DFT results

We ran r2SCAN + spin-orbit coupling on NaTl-type LiZn (space group Fd-3m) (remark: not checked against measurements) and found that its ρ₀λ product (constant mean free path approximation) is 8.49 ×10⁻¹⁶ Ω m².
We ran HSE on Ca2SnGe2 (space group P4/mbm) (r2SCAN structure) and found that its resistivity–mean free path product for transport along a, constant-λ approximation is 17.2 ×10⁻¹⁶ Ω m², its resistivity–mean free path product for transport along c, constant-λ approximation is 25.9 ×10⁻¹⁶ Ω m² and its ρλ product (constant mean free path, from the direction-averaged conductivity) is 19.3 ×10⁻¹⁶ Ω m².
When Zr₂InN (space group P6₃/mmc) (relaxed using the r2SCAN functional) is calculated with GGA-PBEsol, the resistivity–mean free path product for transport along a, constant-λ approximation is 21.1 ×10⁻¹⁶ Ω m², the resistivity–mean free path product for transport along c, constant-λ approximation is 16.3 ×10⁻¹⁶ Ω m² and the ρλ product (constant mean free path, from the direction-averaged conductivity) is 19.2 ×10⁻¹⁶ Ω m².
When LaAg₃Al₂ (space group P6/mmm) (relaxed using the r2SCAN functional) is calculated with LAK, the resistivity–mean free path product for transport along a, constant-λ approximation is 16.7 ×10⁻¹⁶ Ω m², the resistivity–mean free path product for transport along c, constant-λ approximation is 11.7 ×10⁻¹⁶ Ω m² and the ρλ product (constant mean free path, from the direction-averaged conductivity) is 14.6 ×10⁻¹⁶ Ω m².